{"formula": "GeBi₂Sb₂I₂", "sg": "R3̄m", "case": "-2.4% equibiaxial strain in (0001), other strain components zero", "xc": "rev-vdW-DF2", "remark": "doubtful: the gap is so narrow that the bands may be inverted", "electron effective mass [electron masses]": 0.07}
{"formula": "Ba₃ZrTi₂O₉ (barium zirconium titanium oxide)", "sg": "P4/mmm", "case": "shear strain of +4.5% between the [110] and [001] directions", "xc": "optB88-vdW", "electron effective mass [electron masses]": 0.65}
{"formula": "Pb₂ZrTiO₆ (lead zirconium titanium oxide)", "sg": "P4/mmm", "case": "pressure: 3 GPa", "xc": "PBE", "remark": "doubtful", "electron effective mass [electron masses]": 0.74}
{"formula": "BaAg₂O₂ (barium silver oxide)", "sg": "I4₁/amd", "case": "+0.5% (110) biaxial strain", "xc": "PBEsol", "remark": "doubtful: the differences between the cells may be largely numerical noise or rounding", "electron effective mass [electron masses]": 0.93}
{"formula": "InGa₃P₄ (indium gallium phosphide)", "sg": "R3m", "case": "+2.4% (112̄0) biaxial strain", "xc": "r²SCAN+rVV10", "electron effective mass [electron masses]": 0.11}
{"formula": "Ga₂PAs", "sg": "P3m1", "case": "uniaxial strain ε = +1.6% along [0001]", "xc": "LDA", "electron effective mass [electron masses]": 0.17}
{"formula": "ScInSiGeO₇", "sg": "P1", "case": "-1.2% (001) biaxial strain", "xc": "r²SCAN+D3(BJ)-ATM", "electron effective mass [electron masses]": 0.45}
{"formula": "InGa₂Al₂As₅ (indium gallium aluminum arsenide)", "sg": "I4̄m2", "xc": "PBEsol", "electron effective mass [electron masses]": 0.05}
{"formula": "LiNa₂CuTe₂ (lithium sodium copper telluride)", "sg": "P6̄m2", "xc": "PBEsol", "electron effective mass [electron masses]": 0.09}
{"formula": "CSi₃O₈", "sg": "C2", "xc": "LDA+U", "electron effective mass [electron masses]": 0.62}
{"formula": "In₂GaAlN₄ (indium gallium aluminum nitride)", "sg": "P3m1", "xc": "MS2", "electron effective mass [electron masses]": 0.09}
{"formula": "Al₃BiAs₂O₁₂", "sg": "C2", "xc": "PBE", "electron effective mass [electron masses]": 1.31}
{"formula": "B₂NP", "sg": "P6̄m2", "case": "pressure: 4 GPa", "xc": "GFN1-xTB (tight binding)", "remark": "doubtful: it relaxed to a cell whose proportions differ from the given one's by over 8%", "electron effective mass [electron masses]": 0.65}
{"formula": "BiSb₃S₆", "sg": "R3m", "xc": "PBE+D3", "electron effective mass [electron masses]": 0.19}
{"formula": "MoSeTe", "sg": "P-6m2", "xc": "LDA (VWN)", "remark": "doubtful", "electron effective mass [electron masses]": 0.46}
{"formula": "InGaAl₄N₆ (indium gallium aluminum nitride)", "sg": "Cm", "case": "+1.6% (100) biaxial strain", "xc": "r²SCAN+rVV10", "electron effective mass [electron masses]": 0.26}
{"formula": "Pb₂GaNbO₆ (lead gallium niobium oxide)", "sg": "Amm2", "xc": "AM05", "remark": "doubtful", "electron effective mass [electron masses]": 3.04}
{"formula": "InAlO₃ (indium aluminum oxide)", "sg": "R32", "case": "-0.5% (0001) biaxial strain", "xc": "PBEsol", "electron effective mass [electron masses]": 0.27}
{"formula": "MgZn₃S₃Te", "sg": "P3m1", "xc": "PBEsol", "electron effective mass [electron masses]": 0.15}
{"formula": "gahnite (ZnAl₂O₄)", "case": "-2.4% (001) biaxial strain", "xc": "PBEsol", "electron effective mass [electron masses]": 0.35}
{"formula": "2H-AgGaO₂", "case": "-3.6% equibiaxial strain in (0001), other strain components zero", "xc": "PBE", "electron effective mass [electron masses]": 0.32}
{"formula": "ZrSi2O6", "sg": "C2", "xc": "RPBE", "remark": "doubtful", "electron effective mass [electron masses]": 3.75}
{"formula": "Pb2SnTiO6", "sg": "P4/mmm", "xc": "LDA", "remark": "doubtful", "electron effective mass [electron masses]": 0.67}
{"formula": "GeSb2S4", "sg": "R3m", "case": "+1.5% biaxial strain in the (0001) plane", "xc": "rev-vdW-DF2", "remark": "doubtful: the gap is so narrow that the bands may be inverted", "electron effective mass [electron masses]": 0.38}